Calculated properties

With r²SCAN+rVV10, we obtain for a Pt₂₁As₈(111) slab [Fm3̄m] (remark: perhaps lowered by a distortion) a γ_surf of 0.57 J m-2.